Calculated properties

At the r2SCAN+rVV10 level, wurtzite ZnO with Ca on 25% of the cation sites ((0001) film at -3% biaxial strain, one quasi-random Zn36Ca12O48 cell, uniform polarization reversal through the layered hexagonal structure) shows a volume per cation site (at the transition state) of 25.21 Å³, a c/a ratio (at the transition state) of 1.666 and a calculated band gap (at the transition state) of 1.71 eV.

At the r²SCAN level, a nitrogen-on-oxygen substitution next to a silicon-on-aluminum substitution in rhombohedral perovskite LaAlO3 (most stable configuration of each charge state) (remark: rough, as the host's stress is far from linear; not checked against measurements) shows a relaxation volume (charge 0) of -2.8 Å³, a slope of the formation energy with tensile biaxial strain in the (001) plane (charge 0) of 67 meV/%, a slope of the formation energy with tensile strain under uniaxial stress along [100] (charge 0, minimum over orientations) of -2 meV/% and a slope of the formation energy with tensile strain under uniaxial stress along [100] (charge 0, maximum over orientations) of 47 meV/%.

According to DD-RSH-CAM, W on Al's site in GaAl3P4 (P-43m) (an ordered alloy) (remark: spin-orbit coupling matters here, and is left out; less sure for a partly filled d or f shell; a charge may not be stable) has a transition level above valence band (+2/+1) of 0.03 eV and a transition level below conduction band (+2/+1) of 2.43 eV.

At the r2SCAN+rVV10 level, a top In atom (originally bonded to 3 O and 3 F) carrying 1 OH (the surface has 1 F fewer) on fluorinated In2O3(111) surface of the bixbyite phase at a F coverage of 3.4 nm⁻² (periodic surface cell, 1.78 nm² in area) shows a Bader charge of the In atom of 2.01 e, a total Bader charge of the ligands of -0.66 e, an outward displacement of the In atom of 0.01 Å, a length of the In atom's shortest bond to the surface of 2.11 Å and a number of the In atom's remaining bonds to the surface of 5.

According to HSE, Ca on Y's site next to Hf on Y's site in cubic Y2O3 (Ia-3) (charge -1, spin 1/2, on the Y site with 6 O at a mean 2.28 Å and the Y site with 6 O at a mean 2.28 Å, about C1 symmetry, nucleus: Y with 6 O at 2.27 to 2.35 Å, with the most spin) has a net spin on the atom (in its Voronoi cell) of 0.175 electrons, a net s spin on the atom (in its PAW sphere) of 0.011 electrons, a net p spin on the atom (in its PAW sphere) of 0.019 electrons, a net d spin on the atom (in its PAW sphere) of 0.092 electrons and a net f spin on the atom (in its PAW sphere) of 0.003 electrons.

At the ωB97X-D3(BJ) level, an intermediate of the gas-phase ligand exchange Nb(N(CH3)2)5 + AlH(CH3)2 → NbH(N(CH3)2)4 + Al(N(CH3)2)(CH3)2 (singlet, with both the old and the new bonds) shows a Nb-N distance (bond that the reaction breaks) of 2.35 Å, a Nb-N Mayer bond order (bond that the reaction breaks) of 0.37, a Al-H distance (bond that the reaction breaks) of 1.68 Å, a Al-H Mayer bond order (bond that the reaction breaks) of 0.49, a Nb-H distance (bond that the reaction forms) of 1.98 Å and a Nb-H Mayer bond order (bond that the reaction forms) of 0.38.

According to PBE0-D3(BJ)/SMD//B3LYP-D4, Si–O bond cleavage in Si(OSiH3)3-OSiH3 (SiO2 cluster model) by HF2⁻ and NH4⁺ in aqueous solution (with 3 extra water molecules treated explicitly, 1 mol L⁻¹ preassembled etchant, via an associative pathway) (remark: this method missed its lab check) has a Gibbs energy barrier at 25 °C (largest rise from the reactants or any minimum reached first) of 62.4 kJ/mol and a log10 of the Eyring rate per bond in s⁻¹ (25 °C, 1 mol/L of preassociated etchant) of 1.9.

At the PBEsol on HSE06 geometries level, a boron-on-magnesium substitution next to a sodium-on-magnesium substitution in MgO (charge +1, spin 1/2, about C1 symmetry, nucleus: Na with 6 O at 2.20 to 2.28 Å, part of the defect, 2.27 Å from the atom with the most spin) shows a quadrupole coupling eQVzz/h of ²³Na of -2.09 MHz and a net spin on the atom (in its Voronoi cell) of 0.001 electrons.

According to rev-vdW-DF2 on r2SCAN+rVV10 geometries, the reaction Hf-O + H2 → Hf-H + H-O of one molecule with one Hf-O bond in non-crystalline Hf2Si2O5N2 (lowest value found among bonds of this type) (remark: the same calculation in r2SCAN+rVV10 missed its lab check on reaction energies; a learned potential made the glass; the search is unsure in glasses with a metal) has a reaction energy (from the free gas and the empty glass, negative if favourable) of -0.21 eV.

According to DD-r2SCAN, a calcium-on-hafnium substitution next to a niobium-on-hafnium substitution in monoclinic HfO2 (most stable configuration of each charge state) (remark: the supercell may bias an open shell's anisotropy; not checked against measurements) has a lowest principal value of the elastic dipole (positive if it expands the crystal) (charge -2, Fermi level at the valence band top) of 5.4 eV, a middle principal value of the elastic dipole (positive if it expands the crystal) (charge -2, Fermi level at the valence band top) of 7.5 eV and a highest principal value of the elastic dipole (positive if it expands the crystal) (charge -2, Fermi level at the valence band top) of 16.6 eV.

At the B3LYP-D4/C-PCM level, the first intermediate in the aqueous cleavage of the W-O bond of WO2(OH)-OWO2OH (a cluster model of WO3) by H3PO4 (4 further explicit waters, etchant at 1 mol/L, a path on which the metal first binds the new group; at this point: with the bond whole and a new group other than water on the metal) shows a W-O distance (bond to the leaving group) of 1.894 Å.

According to r2SCAN+rVV10, the band of the Ti-Cl stretch of Cl bonded to Ti (one mode per cell) at the reacting site after the step HfCl4 → HfCl3* + Cl* on uncovered TiN(100) (computational cell 1.2 nm² in area) (remark: the product may have lower forms) has a mean length of the stretching bonds of 2.354 Å and a Cartesian force constant between the bond's two atoms (along the bond) of 5.2 eV/Å².

According to HSE, the Cl_O defect in a-In-Ga-Zn-O with a cation ratio of In:Ga:Zn = 4:1:1 (former O site (4 × In, originally 2.12, 2.15, 2.17, 2.20 Å), EF at CB edge, vs. 1/2 Cl2 and 1/2 O2) (remark: a learned potential made the glass; not checked against measurements; one site in one model; includes a lasting rearrangement of the glass) has a formation energy (charge +1) of 1.55 eV.

According to PBEsol on HSE06 geometries, a palladium-on-gallium substitution in GaN (charge 0, spin 3/2, about C3v symmetry, nucleus: Pd with 4 N at 2.09 Å, part of the defect and with the most spin) has a net spin on the atom (in its Voronoi cell) of 1.306 electrons.

At the B3LYP-D4/C-PCM level, the aqueous WO2(OH)-OWO2OH + HF reaction (W–O cleavage, WO3 cluster model) (3 additional explicit water molecules, 1 M etchant, pathway in which the metal first binds the incoming group) (remark: this method missed its lab check; the metal has fewer neighbors than in many solids, so may react far more easily than its film; the metal may hold too few waters; ωB97M-V's barriers on metals are below measured ones; forms with a further bridge, which can be much lower, were left out) shows a Gibbs energy rise at 25 °C (between the two points that set ωB97M-V's barrier) of 40.5 kJ/mol.

According to HSE06-D3//r2SCAN+rVV10, the SiH3/monoclinic ZrO2(-111) adsorption system, bare surface (undissociated, 0.75 molecules/nm²) (remark: not checked against measurements) has an adsorption energy (negative if bound) of -1.90 eV.

At the GGA-PBEsol level, the band of the Si-Cl stretch of Cl bonded to Si (one mode per cell) at the reacting site after the step Si-H* + HfCl4 → Si-Cl* + HfHCl3 on Si(100)-(2×1):H with one H bonded to each Si of every dimer (computational cell 1.2 nm² in area) (remark: the product may have lower forms) shows a mean length of the stretching bonds of 2.088 Å.

At the RPBE//rev-vdW-DF2 level, the reaction Si3H8* → SiH3SiH2SiH2* + H* on Si-terminated MnP-type RhSi(011) (axes b < a < c) precovered with 4.4 PF3 per nm² (slab area 1.58 × 10⁻¹⁴ cm² per cell) (remark: not checked against measurements; it may split as it lands) shows a reaction energy (each species adsorbed separately) of 0.46 eV.

According to DD-PBE0 on HSE06 geometries, an oxygen-on-phosphorus substitution next to a silicon-on-gallium substitution in GaP (charge +1, spin 1/2, about Cs symmetry, nucleus: Si with 1 O at 1.64 Å and 3 P at 2.27 to 2.34 Å, part of the defect, 3.9 Å from the atom with the most spin) (remark: this charge is never the stable one; the isotropic part lacks core polarization) has an isotropic ²⁹Si hyperfine coupling a of -13.5 MHz and an axial ²⁹Si hyperfine coupling b (A∥ = a + 2b) of -2.48 MHz.

According to rev-vdW-DF2, the transition state for Si diffusion into Ir(111) (Si coverage 1.7 nm⁻², path between the lowest-energy surface site and the lowest-energy site at 2.15–4.3 Å depth) (remark: the saddle leads to a state with a displaced host atom) has a height of Si above the clean surface's top atoms of -3.06 Å, a distance from Si to the nearest Ir of 2.21 Å and a Bader charge of Si of 2.03 e.

According to transition-state theory on r2SCAN+rVV10, the reaction Si-O + NH3 → Si-NH2 + H-O of one molecule with one Si-O bond in borosilicate glass with four B to 15 Si (modelled as Si30B8O72) (at one 1.62 Å bond picked for a low transition state, with the attacked Si bonded to 4 O, and the leaving O to 1 B and 1 Si at an angle of 126° to the bond) (remark: not checked against measurements; the glass is a bond-switching model; may be several orders of magnitude too high; the highest of 2 saddles; rough, as the saddle's unstable mode wasn't resolved; a higher saddle may lie on the way; no tunnelling or back reaction) has a log10 of the rate constant in s⁻¹ (once the molecule is beside the bond, 25 °C) of -3.9 and a log10 of the rate per bond in s⁻¹ (in equilibrium with the gas at 1 bar, 25 °C) of -7.6.

According to RPBE//rev-vdW-DF2, the reaction Rh(CH3C(O)CHC(CH2)O)(cod)* → Rh(cod)* + CH3C(O)CHC(CH2)O* on Rh(100) (cod: 1,5-cyclooctadiene) (remark: a bond is so stretched that an adsorbate may be little more than its pieces; the saddle has no imaginary mode on a rigid slab; the barrier may be too low, as DFT didn't follow the whole path) has an activation barrier from the adsorbed reactant of 0.48 eV.

According to PBEsol on HSE06 geometries, an O vacancy with added 2 H (charge +4; 1.8 Å into the amorphous HfO2 from the interface; nearest its centre are H at 1.4 Å, O at 1.8 Å and O at 1.9 Å) in a stack of amorphous HfO2 on amorphous InGaZn4O7 (remark: atoms' shifts narrowly missed their lab check; one small model of the interface; includes a wider rearrangement of the stack; the passivant doesn't stay bonded at the defect) has an initial-state O 1s binding-energy shift caused by the defect (one atom 5.2 Å from the defect's centre) of 0.22 eV.

According to DFT-LDA, antipolar orthorhombic (Pbca) ZrO2 with C on 3.12% of the anion sites and compensating vacancies on 3.12% of the O sites (stress-free, Zr32C2O60 cell) (remark: not checked against measurements) has a shortest edge of the pseudocubic cell of 5.020 Å, a middle edge of the pseudocubic cell of 5.058 Å and a longest edge of the pseudocubic cell of 5.184 Å.